Crystal & Symmetry & Functional & V/N [Å³/atom] \\
\hline
Hf$_2$ZnGa$_5$ & Cmmm & r²SCAN & 16.8 \\